GGA-PBE run on Cd2Zn6SeS5Te2 [Cmm2], +2% equibiaxial strain in (001), other strain components zero (remark: doubtful) finished: hole effective mass m_h* harmonically averaged over directions = 0.252 m0